| Formula | Symmetry | Theory | Result |
|---|---|---|---|
| GaCr2W | P4/mmm | DFT (r2SCAN) | unscreened Drude plasma frequency ħω_p 2.72 eV; minimum Drude plasma frequency over polarization directions 2.13 eV; energy of the lowest plasmon mode 21.45 eV; total solar absorptance of an opaque surface 47 %; VLT (10 nm film) 13 %; hyperbolic spectral bandwidth Δ(ħω) 0.00 eV |
| Ni2BiSbO6 | R3 | r2SCAN+U | total magnetic moment per atom 0.00 μ_B/atom |